{"compound": "rhombohedral AcCo3Tl2F12", "space_group": "R-3", "method": "r2SCAN+U", "nearest neighbours (Co–F) [Å]": 1.96, "nearest neighbours (Tl–F) [Å]": 2.57, "nearest neighbours (Ac–F) [Å]": 2.59}
{"compound": "rhombohedral RhSr3KO6", "space_group": "R-3c", "method": "DFT (r2SCAN)", "nearest neighbours (Rh–O) [Å]": 2.00, "nearest neighbours (K–O) [Å]": 2.56, "nearest neighbours (Sr–O) [Å]": 2.56}